(CH3)2NNH2 adsorbed on Mo(110) was studied in rev-vdW-DF2 (remark: this method missed its lab check on binding energies), where its harmonic free energy of adsorption at 10 Pa and 200 °C equals -0.39 eV, its harmonic free energy of adsorption at 10 Pa and 300 °C equals -0.12 eV and its harmonic free energy of adsorption at 10 Pa and 400 °C equals 0.16 eV.